Task: estimate the HISS result for a near-interface O vacancy with N incorporated in an amorphous Al2O3/bixbyite In2O3(001) stack (in bixbyite In2O3, 4.7 Å from interface 1) (remark: one site in one model; the passivant doesn't stay bonded at the defect; includes a wider rearrangement of the stack; not checked against measurements).
Answer: E_bind referenced to a free N atom (Fermi energy at the VBM of bixbyite-phase In2O3, positive if favorable) 5.65 eV

Task: estimate the DFT-r2SCAN result for Be on Ga's site next to Be on Ga's site in wurtzite GaN (P63mc) (charge -1, Cs symmetry, local vibrational mode: the 5th highest of 9, in a phonon gap).
Answer: mode kinetic energy fraction on the defect Be with the longer nearest-neighbor Be–N distance 0.28, fractional contribution to the kinetic energy of the mode from one nitrogen atom located 1.80 Å from the defect beryllium 0.23, fractional contribution to the kinetic energy of the mode from one nitrogen atom located 1.81 Å from the defect beryllium 0.23, fractional contribution to the kinetic energy of the mode from one nitrogen atom located 1.77 Å from the defect beryllium 0.03, fractional contribution to the kinetic energy of the mode from one nitrogen atom located 1.84 Å from the defect beryllium 0.02 and tilt of the mode eigenvector away from the c axis at the defect Be lying further from its nearest N neighbour 89 °

Task: estimate the DFT-HSE06 result for a Tc-on-Ge substitution in rutile GeO2 (lowest-energy structure taken separately for each charge) (remark: the supercell may bias an open shell's anisotropy; not checked against measurements).
Answer: minimum eigenvalue of the elastic dipole tensor P(q = +1), electron chemical potential at the VBM (positive for a defect that expands the host) 4.5 eV, P_2 (principal elastic dipole components ordered P_1 ≤ P_2 ≤ P_3, positive = expansive), q = +1, E_F = E_VBM 6.9 eV and elastic dipole tensor, max. principal value (q = +1, E_F at VBM, > 0 for expansion) 11.7 eV

Q: What does LAK on r2SCAN geometries give for an O atom (bonded to 3 In; to 3 In and 1 Zn without the defect; 3.33 Å from the defect) at interstitial H (charge -1; as H on metal; nearest metals Zn at 1.6 Å, Zn at 2.4 Å, In at 2.7 Å, In at 3.3 Å and In at 3.4 Å) in indium zinc oxide (amorphous, 2 In per 1 Zn) (remark: such values missed their lab check; a learned potential made the glass; usually not the lowest form at this charge; the sign means little, as η is near 1)?
A: The ¹⁷O quadrupole coupling C_Q (eQV_zz/h) is 3.37 MHz.

Q: What does DFT-r2SCAN give for an H atom (of a hydroxyl; nearest O at 1.005 and 1.56 Å; its O has Zn at 1.91 Å (which has 5 O), In at 2.10 Å (5 O)) at interstitial H (charge -1; as a hydroxyl; nearest metals Zn at 2.3 Å, Zn at 2.6 Å, In at 2.7 Å, In at 2.7 Å and In at 3.0 Å) in indium zinc oxide (amorphous, 5 In per 1 Zn) (remark: such values missed their lab check, which had only other elements; a learned potential made the glass; it may ionize in a larger cell; metals trap two of the electrons, and in HSE06 such forms are almost never as stable as charge +1; includes a lasting rearrangement of the glass)?
A: The ²H C_Q is 0.175 MHz and the asymmetry η_Q of the quadrupole coupling tensor is 0.12.

Q: What does DD-PBE0 on HSE06 geometries give for a pair made of B at a substitutional site and B at a substitutional site in cubic diamond (C) (charge -1, spin 1/2, about D3d symmetry, nucleus: C with 4 C at 1.53 to 1.55 Å, 2.54 Å from the atom with the most spin, mean of 12 alike)?
A: The ¹³C isotropic hyperfine parameter a_iso is -0.09 MHz, the ¹³C anisotropic hyperfine parameter b (A∥ = a + 2b) is 0.58 MHz and the spin density integrated over the atom's Voronoi cell is 0.002 electrons.

Q: What does LAK on r2SCAN geometries give for a Zn atom (bonded to 4 O; 2.92 Å from the defect) at an O vacancy (charge 0; the missing O was bonded to 2 In and 2 Zn; nearest metals In at 1.5 Å, Zn at 1.9 Å, Zn at 2.4 Å, In at 2.5 Å and Zn at 2.9 Å) in amorphous In-Zn oxide (In:Zn = 1:2) (remark: such values missed their lab check; a learned potential made the glass; includes a lasting rearrangement of the glass)?
A: The ⁶⁷Zn quadrupolar coupling constant C_Q is 21.2 MHz.

Q: What does DFT-r2SCAN give for θ-CuAl2 (112)[1-10] STGB containing W substituted for Al (solute concentration per unit boundary area: 1.21 nm⁻²) (remark: may include another fault beside the boundary; a lower structure may exist)?
A: The shortest W–Al interatomic distance is 2.69 angstrom, the shortest W–Cu interatomic distance is 2.76 angstrom and the expansion normal to the boundary relative to the clean boundary is -0.05 angstrom.

Task: estimate the r2SCAN+rVV10 result for the etch step (*Si)2(*SiH)SiBr + Br2(g) → (*Si)2SiBr2 + *SiHBr (Br2 breaking the Si-Si dimer bond) on (2×1) Si(100) with one hydrogen atom chemisorbed on each atom of the surface dimers (in-plane cell area of 1.18 nm²) (remark: so low a frequency is only rough).
Answer: lower bound on the imaginary frequency of the transition state 60 1/cm

Task: estimate the r2SCAN+rVV10 result for a Cl atom (in Cl4MoO; bonded to Mo) of reacted MoOCl4 (split into Cl4Mo (on N and Ta) and O (on Ta)) on TaN(100) (cubic, clean, distorted) (areal coverage of 0.65 per square nanometer) (remark: the thin slab distorts; the surface is metastable, as it has a lower form; other products may be lower).
Answer: chlorine–molybdenum bond length 2.38 angstrom and height above the topmost non-hydrogen atom of the adsorbate-free surface 3.9 angstrom

Q: What does RPBE//r2SCAN+rVV10 give for the etch step *W + *NH2 + HF(g) → *W-F + NH3(g) (HF turning NH2 into NH3; once the site has reacted with 2 HF) on bare tetragonal W2N(001), of the β-Mo2N type (cell area 1.46 nm²) (remark: not checked against measurements; its electronic state is in doubt; the surface is metastable, as it has a lower form)?
A: The binding energy of the reactant on the surface before reaction (negative if bound) is -0.25 eV, the energy change of reaction, separated reactants to products after desorption is 0.25 eV and the energy change from the separated reactants to the products as adsorbed, desorption not included is -1.05 eV.

Q: What does DFT-r2SCAN give for interstitial O near the interface of Si2N2O on Si(001) (4.4 Å into the amorphous Si2N2O from interface 1, bonded to 2 Si at charge 0, bonded to 3 Si at charge -2, Fermi level at the VBM of Si, against O2 molecules) (remark: one site in one model; not converged with the cell's size; not checked against measurements)?
A: The defect formation energy in charge state -2 is 0.50 eV.

Task: estimate the PBE0-D3(BJ)/SMD//B3LYP-D4 result for Si–O bond cleavage in Si(OSiH3)F2-OSiH3 (a cluster model of SiO2) by HF2⁻ in aqueous solution (no added explicit waters, c(etchant) = 1 mol dm⁻³, via an associative pathway) (remark: this method missed its lab check; with so few waters the separated reactants lie too high, so the etchant seems too reactive).
Answer: ΔG‡ for Si-O bond cleavage via TS3 measured from the separated reactants at 25 °C 4.7 kJ mol⁻¹ and Gibbs free energy of the product complex relative to the separated reactants at 25 °C -19.1 kJ mol⁻¹

Task: estimate the r2SCAN+rVV10 result for monoclinic (P21/c) ZrO2 with C on 1.56% of the anion sites and compensating vacancies on 1.56% of the O sites (stress-free, Zr32CO62 cell) (remark: not checked against measurements).
Answer: Hill bulk modulus, B_H 191 GPa and shear modulus G (VRH) 91 GPa

Task: estimate the transition-state theory on r2SCAN+rVV10 result for the etch step (*C)3Si• + CF4(g) → (*C)3SiF + CF3(g) (the dangling bond taking F from CF4) on H/4H-SiC(0001) at a coverage of one H on every surface Si site (in-plane cell area of 0.98 nm²) (remark: this method missed its lab check on barriers; on the hexagonally stacked one of this polytype's two terraces; semilocal DFT tends to lower or remove radicals' barriers).
Answer: log10 of the reaction rate per free site in s⁻¹ from the gas phase at 1 Torr and 25 °C -13.0, log10 of the reaction rate per free site in s⁻¹ from the gas phase at 1 Torr and 250 °C -6.0, log10 of the reaction rate per free site in s⁻¹ from the gas phase at 1 Torr and 600 °C -2.0 and decadic logarithm of the barrier-crossing rate constant in s⁻¹ from the adsorbed state at 25 °C -5.0

Q: What does HSE06 on r2SCAN+rVV10 geometries give for polar orthorhombic (Pca21) ZrO2 with N on 1.56% of the anion sites and F on 1.56% of the anion sites (Zr32O62NF cell at zero stress, most favorable ferroelectric switching path found without constraints in 32 formula units)?
A: The calculated energy gap (at the transition state) is 5.4 eV.